Computed values

DFT (r2SCAN) predicts that a Ga atom (with a share of the trapped electrons; neighbours O at 1.89, 1.90 and 1.95 Å; nearest metal Zn at 2.50 Å; 1.47 Å from the defect) at an O vacancy (charge 0; the missing O was bonded to 1 Ga and 2 Zn; nearest metals Ga at 1.5 Å, Zn at 1.5 Å, Zn at 2.2 Å, Ga at 3.2 Å and Ga at 3.6 Å) in InGaZnO<sub>4</sub> in the amorphous phase (remark: such values missed their lab check; a learned potential made the glass) has a quadrupole coupling C_Q of ⁷¹Ga of -18.7 MHz and a field-gradient asymmetry η of 0.46. DFT (r2SCAN) gives a Ga atom (bonded to 4 O; 3.76 Å from the defect) at interstitial H (charge -1; as a hydroxyl; nearest metals Ga at 2.5 Å, Ga at 2.6 Å, Ga at 2.6 Å, Ga at 2.7 Å and Ga at 2.8 Å) in amorphous Ga-Zn mixed oxide with a molar Ga-to-Zn ratio of 5:1 (remark: such values missed their lab check; a learned potential made the glass; metals trap two of the electrons, and in HSE06 such forms are almost never as stable as charge +1) a quadrupole coupling C_Q of ⁷¹Ga of -24.8 MHz and a field-gradient asymmetry η of 0.37.